* Rb2InBiBrCl5 (P1, No. 1): HSE06 formation energy referenced to the R3 phases of Rb2InBiCl6 and Rb2InBiBr6 -0.528 meV/atom